Calculated properties

Compound  Space group  Theory  Remark  Result
In4SiGe3O14  R-3m  DFT (r2SCAN)  doubtful  direction-averaged hole mass m_h (harmonic mean) 4.682 m_0
YLuGa2Te6  Cm  r2SCAN+D3(BJ)-ATM  -  direction-averaged hole mass m_h (harmonic mean) 0.350 m_0; alloy formation enthalpy from the Cmc21 parent compounds LuGaTe3 and YGaTe3 0.414 meV atom⁻¹
SnC2N2Te2  P-1  DFT (LDA)  -  direction-averaged hole mass m_h (harmonic mean) 0.515 m_0
Mg6Se4TeS  Cm  DFT (r2SCAN)  -  direction-averaged hole mass m_h (harmonic mean) 0.602 m_0
CsAuS3  C2/c  DFT (r2SCAN)  doubtful  direction-averaged hole mass m_h (harmonic mean) 1.998 m_0
Mg2ZnCd3S2Se4  P1  DFT (r2SCAN)  -  direction-averaged hole mass m_h (harmonic mean) 0.482 m_0; highest Γ-point phonon frequency of the simulation cell 347.5 cm-1; alloy formation enthalpy from the Cmc21 parent compounds MgCd2SSe2 and MgZn2SSe2 3.479 meV atom⁻¹
Ge2P2Te5  P-3m1  r2SCAN+rVV10  doubtful: the gap is so narrow that the bands may be inverted  direction-averaged hole mass m_h (harmonic mean) 0.175 m_0
Pb3Sn2S3Se2  R3m  DFT (r2SCAN)  doubtful: the gap is so narrow that the bands may be inverted  direction-averaged hole mass m_h (harmonic mean) 0.085 m_0
MgAt2  P42/nmc  r2SCAN+D3(BJ)  doubtful  direction-averaged hole mass m_h (harmonic mean) 1.332 m_0
Na3VO8  I-42m  DFT (PBEsol)  doubtful  direction-averaged hole mass m_h (harmonic mean) 5.056 m_0
Li2MgCdSb2  P-4m2  DFT (PBEsol)  -  direction-averaged hole mass m_h (harmonic mean) 0.164 m_0; shear modulus (VRH average) 25.24 GPa; VRH-averaged elastic modulus E 62.78 GPa; elastic stiffness c11 78.03 GPa; elastic stiffness c12 17.67 GPa
Ag2SnTeO6  R3  r2SCAN+D3(BJ)-ATM  doubtful  direction-averaged hole mass m_h (harmonic mean) 2.107 m_0
CsAcS2  P63/mmc  DFT (LDA)  -  direction-averaged hole mass m_h (harmonic mean) 1.089 m_0; shear modulus (VRH average) 20.22 GPa; VRH-averaged elastic modulus E 52.07 GPa; elastic stiffness c11 70.89 GPa; elastic stiffness c12 29.73 GPa
Bi4SSeTe4  Cm  rVV10  -  direction-averaged hole mass m_h (harmonic mean) 0.165 m_0; shear modulus (VRH average) 20.03 GPa; VRH-averaged elastic modulus E 50.69 GPa; highest Γ-point phonon frequency of the simulation cell 184.3 cm-1; ν (Hill average) 0.265
Be2Si2Bi3Sb  C2  DFT (LDA)  doubtful: the gap is so narrow that the bands may be inverted  direction-averaged hole mass m_h (harmonic mean) 0.113 m_0
Cs5AuCl4  I4/mmm  TASK  -  direction-averaged hole mass m_h (harmonic mean) 0.959 m_0
Ca2SiSe4  Ama2  DFT (PBEsol)  -  direction-averaged hole mass m_h (harmonic mean) 1.072 m_0; shear modulus (VRH average) 17.62 GPa; VRH-averaged elastic modulus E 45.41 GPa; highest Γ-point phonon frequency of the simulation cell 425.7 cm-1; ν (Hill average) 0.288; speed of sound (longitudinal, polycrystalline) 3.844 km/s
ScBi3Se4Te2  Cm  DFT (LDA)  doubtful  direction-averaged hole mass m_h (harmonic mean) 0.597 m_0
SnGe3Se8  P-4  GLLB-SC  -  direction-averaged hole mass m_h (harmonic mean) 0.490 m_0
InGeSbI6  P312  vdW-DF2  -  direction-averaged hole mass m_h (harmonic mean) 0.391 m_0
Al2S2Te  I41md  r2SCAN+D4  -  direction-averaged hole mass m_h (harmonic mean) 1.757 m_0; highest Γ-point phonon frequency of the simulation cell 483.9 cm-1
In5Ga2Sb7  I-4m2  AK13  doubtful: the gap is so narrow that the bands may be inverted  direction-averaged hole mass m_h (harmonic mean) 0.054 m_0
La2Sc2InN5  R3m  DFT (r2SCAN)  doubtful  direction-averaged hole mass m_h (harmonic mean) 0.880 m_0
ZnHgS2  Pmn21  AM05  -  direction-averaged hole mass m_h (harmonic mean) 0.396 m_0; shear modulus (VRH average) 14.42 GPa; highest Γ-point phonon frequency of the simulation cell 325.6 cm-1; alloy formation enthalpy from the P42/mnm parent compounds ZnS and HgS 30.38 meV atom⁻¹; transverse sound velocity v_t of the polycrystalline aggregate 1.567 km/s